Calculated properties

O vacancy with an extra NH near the interface between amorphous InGaZnO$_{4}$ and its amorphous SiO$_{2}$ overlayer (structural model 2), 0.5 angstroms inside the InGaZnO$_{4}$ (amorphous) from interface 1 by DFT-r2SCAN (remark: one site in one model; includes a wider rearrangement of the stack; not checked against measurements) => binding energy (positive if bound) relative to a free NH radical, charge +1 before and after 4.43 eV, binding energy (positive if bound) relative to a free NH radical, charge 0 before and after 5.82 eV